Compound  Case  Theory  Remark  Defect transition level (-1/-2) above EV of GaAs [eV]
an As dangling bond (backed by two Ga and one As) with added F near the interface of Al2O3 on As-terminated GaAs(001)  1.2 Å into the GaAs from interface 2, the lower As-terminated (001) face of GaAs against Al2O3  HISS  one site in one model; a metastable level in HSE06; a lower structure may be missing; the passivant doesn't stay bonded at the defect; the defect moves or rebonds away from this site; its depth differs with its charge; the same calculation in HSE06 missed its lab check  0.03